When BiSbTe3 (R-3m) is measured, the thermal conductivity is 1 W/(m K) (lattice part, p-type).
Q: What does Boltzmann equation in r2SCAN+rVV10 give for rhombohedral BiSbTe3 (R3m) (remark: relaxed again to a volume 8% larger than its try's)?
A: The coherence fraction κC/(κP + κC) at 300 K from r2SCAN BTE calculations is 7.59 %, the ratio of maximum to minimum directional lattice thermal conductivity at 300 K from the Boltzmann transport equation with the r2SCAN functional is 2.96, the lattice thermal conductivity along the least conductive direction at 300 K (dispersion-corrected r2SCAN) is 0.623 W/m·K, the mode-averaged phonon linewidth normalized by frequency at 300 K in r2SCAN with van der Waals corrections is 2.8 % and the average lattice thermal conductivity at 300 K from the Boltzmann transport equation with r2SCAN is 1.43 W/m·K.

Q: What does Boltzmann equation in r2SCAN give for orthorhombic distrontium germanide?
A: The coherence fraction κC/(κP + κC) at 300 K from r2SCAN BTE calculations is 16.00 %, the ratio of maximum to minimum directional lattice thermal conductivity at 300 K from the Boltzmann transport equation with the r2SCAN functional is 1.08, the lattice thermal conductivity along the least conductive direction at 300 K (BTE, r2SCAN) is 1.17 W/m·K, the average frequency-normalised phonon linewidth at 300 K (Boltzmann transport, r2SCAN) is 2.60 % and the average lattice thermal conductivity at 300 K from the Boltzmann transport equation with r2SCAN is 1.22 W/m·K.

Q: What does Boltzmann equation in r2SCAN+rVV10 give for ZnIn4P4S (R3m)?
A: The coherence fraction κC/(κP + κC) at 300 K from r2SCAN BTE calculations is 0.81 %, the ratio of maximum to minimum directional lattice thermal conductivity at 300 K from the Boltzmann transport equation with the r2SCAN functional is 1.10, the lattice thermal conductivity along the least conductive direction at 300 K (BTE, r2SCAN) is 11.58 W/m·K, the average frequency-normalised phonon linewidth at 300 K (Boltzmann transport, r2SCAN) is 1.48 %, the average lattice thermal conductivity at 300 K from the Boltzmann transport equation with r2SCAN is 11.95 W/m·K and the r²SCAN+rVV10 κl,avg at T = 300 K and grain size d = 20 nm is 2.44 W/m·K.

Q: What does Boltzmann equation in r2SCAN+rVV10 give for rhombohedral HgGaSbTe (R3m)?
A: The coherence fraction κC/(κP + κC) at 300 K from r2SCAN BTE calculations is 3.45 % and the average frequency-normalised phonon linewidth at 300 K (Boltzmann transport, r2SCAN) is 4.53 %.

Q: What does Boltzmann equation in r2SCAN give for hexagonal AuScO2 (gold scandium oxide) (P6_3/mmc)?
A: The coherence fraction κC/(κP + κC) at 300 K from r2SCAN BTE calculations is 1.03 %, the ratio of maximum to minimum directional lattice thermal conductivity at 300 K from the Boltzmann transport equation with the r2SCAN functional is 1.63, the lattice thermal conductivity along the least conductive direction at 300 K (BTE, r2SCAN) is 15.30 W/m·K, the average frequency-normalised phonon linewidth at 300 K (Boltzmann transport, r2SCAN) is 1.46 % and the r2SCAN direction-averaged lattice thermal conductivity κL at 300 K is 18.5 W/m·K.

Q: What does Boltzmann equation in r2SCAN+rVV10 give for stannite Cu2CdSiTe4 (I-42m)?
A: The coherence fraction κC/(κP + κC) at 300 K from r2SCAN BTE calculations is 1.95 %, the lattice thermal conductivity anisotropy κ_max/κ_min at 300 K (dispersion-corrected r2SCAN) is 1.27, the lattice thermal conductivity along the least conductive direction at 300 K (dispersion-corrected r2SCAN) is 4.28 W/m·K, the mode-averaged phonon linewidth normalized by frequency at 300 K in r2SCAN with van der Waals corrections is 1.6 % and the average lattice thermal conductivity at 300 K from the Boltzmann transport equation with r2SCAN is 5.04 W/m·K.

Task: estimate the Boltzmann equation in r2SCAN+D4 result for trigonal AlSiSe3 (P-31m).
Answer: coherence fraction κC/(κP + κC) at 300 K from r2SCAN BTE calculations 2.75 %, average lattice thermal conductivity at 300 K from the Boltzmann transport equation with r2SCAN 7.68 W/m·K, mode-averaged phonon linewidth normalized by frequency at 300 K in r2SCAN with van der Waals corrections 1.9 %, lattice thermal conductivity along the least conductive direction at 300 K (BTE, r2SCAN) 1.31 W/m·K and lattice thermal conductivity anisotropy κ_max/κ_min at 300 K (dispersion-corrected r2SCAN) 8.3

Q: What does Boltzmann equation in r2SCAN give for chalcopyrite CuBSe2 (I-42d)?
A: The coherence fraction κC/(κP + κC) at 300 K from r2SCAN BTE calculations is 2.64 %, the ratio of maximum to minimum directional lattice thermal conductivity at 300 K from the Boltzmann transport equation with the r2SCAN functional is 1.15, the r2SCAN phonon thermal conductivity κph in the direction of poorest heat conduction at 300 K is 6.90 W/m·K, the average frequency-normalised phonon linewidth at 300 K (Boltzmann transport, r2SCAN) is 1.38 % and the average lattice thermal conductivity at 300 K from the Boltzmann transport equation with r2SCAN is 7.26 W/m·K.

Q: What does Boltzmann equation in r2SCAN+rVV10 give for triclinic Au2SnF8 (gold tin fluoride) (P-1)?
A: The coherence fraction κC/(κP + κC) at 300 K from r2SCAN BTE calculations is 12.57 %, the ratio of maximum to minimum directional lattice thermal conductivity at 300 K from the Boltzmann transport equation with the r2SCAN functional is 2.55, the lattice thermal conductivity along the least conductive direction at 300 K (BTE, r2SCAN) is 0.86 W/m·K, the average frequency-normalised phonon linewidth at 300 K (Boltzmann transport, r2SCAN) is 3.58 % and the direction-averaged lattice thermal conductivity κL at 300 K from dispersion-corrected r2SCAN is 1.68 W/m·K.

Q: What does Boltzmann equation in r2SCAN+rVV10 give for trigonal Mo2SeS3 (P3m1)?
A: The coherence fraction κC/(κP + κC) at 300 K from r2SCAN BTE calculations is 0.07 %, the ratio of maximum to minimum directional lattice thermal conductivity at 300 K from the Boltzmann transport equation with the r2SCAN functional is 45.45, the lattice thermal conductivity along the least conductive direction at 300 K (BTE, r2SCAN) is 1.80 W/m·K, the average frequency-normalised phonon linewidth at 300 K (Boltzmann transport, r2SCAN) is 0.22 % and the direction-averaged lattice thermal conductivity κL at 300 K from dispersion-corrected r2SCAN is 55.3 W/m·K.

Task: estimate the Boltzmann equation in r2SCAN+rVV10 result for orthorhombic BaLaCuTe3 (barium lanthanum copper telluride) (Pnma).
Answer: coherence fraction κC/(κP + κC) at 300 K from r2SCAN BTE calculations 15.21 %, ratio of maximum to minimum directional lattice thermal conductivity at 300 K from the Boltzmann transport equation with the r2SCAN functional 2.32, lattice thermal conductivity along the least conductive direction at 300 K (BTE, r2SCAN) 0.76 W/m·K, average frequency-normalised phonon linewidth at 300 K (Boltzmann transport, r2SCAN) 3.08 % and average lattice thermal conductivity at 300 K from the Boltzmann transport equation with r2SCAN 1.16 W/m·K

Task: estimate the Boltzmann equation in r2SCAN result for kotoite (magnesium orthoborate).
Answer: coherence fraction κC/(κP + κC) at 300 K from r2SCAN BTE calculations 4.05 %, r2SCAN anisotropy ratio (max/min) of the lattice thermal conductivity κL at 300 K 1.32, r2SCAN phonon thermal conductivity κph in the direction of poorest heat conduction at 300 K 10.36 W/m·K, mean relative phonon linewidth at 300 K (r2SCAN) 1.2 % and average lattice thermal conductivity at 300 K from the Boltzmann transport equation with r2SCAN 12.04 W/m·K

Q: What does Boltzmann equation in r2SCAN give for Ba3SiO5 (I4/mcm)?
A: The coherence fraction κC/(κP + κC) at 300 K from r2SCAN BTE calculations is 28.11 %, the ratio of maximum to minimum directional lattice thermal conductivity at 300 K from the Boltzmann transport equation with the r2SCAN functional is 1.11, the r2SCAN phonon thermal conductivity κph in the direction of poorest heat conduction at 300 K is 1.32 W/m·K, the average frequency-normalised phonon linewidth at 300 K (Boltzmann transport, r2SCAN) is 6.18 % and the average lattice thermal conductivity at 300 K from the Boltzmann transport equation with r2SCAN is 1.42 W/m·K.

Task: estimate the Boltzmann equation in r2SCAN+rVV10 result for monoclinic Zn2Sn2SbAs3 (C2).
Answer: coherence fraction κC/(κP + κC) at 300 K from r2SCAN BTE calculations 0.82 %, ratio of maximum to minimum directional lattice thermal conductivity at 300 K from the Boltzmann transport equation with the r2SCAN functional 1.08, lattice thermal conductivity along the least conductive direction at 300 K (BTE, r2SCAN) 12.46 W/m·K, average frequency-normalised phonon linewidth at 300 K (Boltzmann transport, r2SCAN) 1.04 % and direction-averaged lattice thermal conductivity κL at 300 K from dispersion-corrected r2SCAN 13.0 W/m·K

Task: estimate the Boltzmann equation in r2SCAN result for tetragonal Li4TiS4 (lithium titanium sulfide) (I-42m).
Answer: coherence fraction κC/(κP + κC) at 300 K from r2SCAN BTE calculations 4.32 %, ratio of maximum to minimum directional lattice thermal conductivity at 300 K from the Boltzmann transport equation with the r2SCAN functional 1.59, lattice thermal conductivity along the least conductive direction at 300 K (BTE, r2SCAN) 2.59 W/m·K, average frequency-normalised phonon linewidth at 300 K (Boltzmann transport, r2SCAN) 3.40 % and r2SCAN direction-averaged lattice thermal conductivity κL at 300 K 3.61 W/m·K